FeIr₄Ga₃ (P4/mmm); r²SCAN; nearest-neighbour bond length d(Ir–Ga): 2.61 Å; nearest-neighbour bond length d(Fe–Ir): 2.62 Å
CmF₃ (P6₃/mmc); r²SCAN; cell volume per atom: 13 A^3/atom
C₁₄H₁₄CdN₆O₃S₂ (C2/c); r2SCAN+rVV10; ratio of bulk to shear moduli (K/G): 3.08; longitudinal wave speed cL: 3.78 km/s; S-wave velocity VS: 1.80 km/s; average sound velocity: 2.02 km/s; Debye temperature θD: 272 K; minimum lattice thermal conductivity κ_min: 0.84 W m-1 K-1
HfRhIrAl (F-43m); r²SCAN; nearest-neighbour bond length d(Hf–Ir): 2.72 Å; nearest-neighbour bond length d(Hf–Rh): 2.72 Å; nearest-neighbour bond length d(Rh–Al): 2.72 Å